pristine Si(100) in the p(2×2) asymmetric-dimer structure, band of the rock of CH3 bonded to N (the 3rd highest in wavenumber of 3 such; 2 modes per cell) at the reacting site after the step SiMe3(NMe2) → SiMe3* + NMe2*, cell area 1.2 nm² by rev-vdW-DF2 (remark: the product may have lower forms) => harmonic vibrational frequency (intensity-weighted average) 1052 cm⁻¹
SiO2(101) (α-cristobalite, 4.9 single silanols/nm²), band of the O-H stretch of OH bonded to Si (one mode per cell) at the reacting site after the step O-HfCl3* + N2H4 → O-HfCl2(NHNH2)* + HCl (earlier: HfCl4 binds at O-H and loses Cl as HCl), cell area 1.6 nm² by r²SCAN+rVV10 (remark: such values missed their lab check in r2SCAN+rVV10; the product may have lower forms) => wave number (harmonic) 3826 cm⁻¹, 0→1 transition wavenumber (Morse oscillator estimate) 3640 cm⁻¹, harmonic freq. (deuterated, H → D) 2786 cm⁻¹
beta-N4Si3, N_{Si}, charge 0, C1 symmetry, local vibrational mode: the highest of 3 found about its light atoms, mostly of atoms other than the defect's N, in a phonon gap by RPBE at r²SCAN's lattice (remark: its lab check passed, but had no case like this; further local modes may be missing) => wave number within the harmonic approximation 830 cm⁻¹